Formula & Space group & Functional & Field gradient Vzz (Mn) [×10²¹ V/m²] & Field gradient's asymmetry (Mn) & Quadrupole coupling size (Mn) [MHz] & Highest NQR line (Mn) [MHz] & Field gradient Vzz (Ru) [×10²¹ V/m²] & Field gradient's asymmetry (Ru) \\
\hline
Ta6MnRu & I4/mmm & r²SCAN & -4.14 & 0.00 & 33.0 & 9.91 & -4.01 & 0.00 \\